Crystal; Symmetry; System; Functional; Remark; Result
half-Heusler TaPtGa; -; -; rMGGAC; -; average electron effective mass 0.23 m_0
GeSi2; P-3m1; -; MS1; -; calculated energy band gap 1.01 eV
Ca3LaFe4C4; I4mm, tetragonal; -0.5% biaxial strain in the (100) plane; PBEsol; -; "mean density of states in a window of roughly ±0.4 eV centred on E_F 0.777 states/eV per atom; strain-induced change in total energy 0.475 meV atom⁻¹; average in-plane stress (tensile positive) -0.869 GPa"
Ba2CuAu; P6_3/mmc, hexagonal; -0.75% uniaxial strain along [1-100]; HSE06; -; calculated energy band gap 0.00 eV
Ca3Cu2; Immm, orthorhombic; -; PBEsol; without LO-TO splitting; maximum zone-center phonon frequency (no LO-TO splitting) 188 cm-1
NaGaSe2; I4/mcm; -; r2SCAN; -; average electron effective mass 0.36 m_0
Ca4Cu4SbAs3; I4mm, tetragonal; at 20 GPa; OFR2; -; mean density of states in a window of roughly ±0.4 eV centred on E_F 0.123 states/eV per atom
Fe2Co3Pt; P4mm, tetragonal; -; SevenNet-0 (machine-learned potential); doubtful: it relaxed to a cell whose proportions differ from the given one's by over 8%; average volume per atom 11.7 A^3/atom
Ca2MnO2Cl2; I4/mmm, tetragonal; -; r2SCAN; doubtful: it includes the strain energy of another functional's geometry; formation enthalpy -2.55 eV/atom
Al2BPAs2; P3m1; at 9 GPa; r2SCAN; -; average volume per atom 17.5 A^3/atom
Ti2CuAl5; P4/mmm, tetragonal; -; HSE06; doubtful: it includes the strain energy of another functional's geometry; formation enthalpy -0.26 eV/atom
Pd2AuIn; P4/mmm, tetragonal; -; r2SCAN; -; resistivity ρ at 300 K 10.3 micro-ohm cm
SrPb2O2I2; C2/m; -; r2SCAN+rVV10; -; "cell length a 13.42 angstrom; b 4.102 angstrom; cell length c 8.702 angstrom; D_calc 6.635 g/cc; average distance from each atom to its closest neighbor 2.556 angstrom; β (conventional cell) 124.6 °"
HfZr4Ag; P4/mmm, tetragonal; -; PBEsol; -; incompressibility 105 GPa
NbPt2Ni; I-4m2, tetragonal; -; r2SCAN; -; average volume per atom 14.6 A^3/atom
Sr2Co6Al3Ga; P-6m2, hexagonal; -; vdW-DF; doubtful: it includes the strain energy of another functional's geometry; formation enthalpy -0.19 eV/atom
NbRu7; Fmm2, orthorhombic; -; r2SCAN+D3(BJ); -; mean density of states in a window of roughly ±0.2 eV centred on E_F 0.825 states/eV per atom
RbCd5; P6/mmm; on the lattice of RbAu5; BEEF-vdW; -; mean density of states in a window of roughly ±0.2 eV centred on E_F 0.432 states/eV per atom
CsRb3TlBr5; P1, triclinic; -; PBEsol; doubtful; orientationally averaged effective hole mass (harmonic average) 1.287 m_0
Cu2ZnSiS2Te2; C2, monoclinic; -; r2SCAN+D4+SOC; -; formation enthalpy -0.43 eV/atom
LaYPd2; Amm2, orthorhombic; -; SevenNet-0 (machine-learned potential); without LO-TO splitting; maximum zone-center phonon frequency (no LO-TO splitting) 119 cm-1
ordered GaAs0.8Sb0.2; I-4m2, tetragonal; on the lattice of In5As4Sb; PBEsol; -; lowest optical-branch frequency at the BZ center (negative for an imaginary mode) 47.72 cm-1
RhNi2AgAl4; P4/mmm, tetragonal; -; HSE06; -; average volume per atom 13.2 A^3/atom
Fe4AlGaB4; C2/m, monoclinic; -; HSE06; -; formation enthalpy -0.07 eV/atom